1. amorphous InGaZnO4, O atom (bonded to 1 In, 1 Ga and 1 Zn; to 1 In, 1 Ga and 2 Zn without the defect; 3.21 Å from the defect) at an O vacancy holding two H (charge +2; as one H on metal and a hydroxyl; the missing O was bonded to 3 In and 1 Zn; nearest metals In at 1.8 Å, Zn at 2.0 Å, In at 2.4 Å, In at 2.6 Å and Ga at 3.5 Å): DFT (r2SCAN) (remark: not checked against measurements; a learned potential made the glass; includes a lasting rearrangement of the glass; without the cell's charged background, about 0.2 eV higher per unit of positive charge; with the core hole its sign may differ) O 1s binding energy shift in the initial-state approximation, relative to the O mean in the pristine film -0.31 eV, O 1s binding energy shift in the initial-state approximation, relative to the same atom without the defect -0.35 eV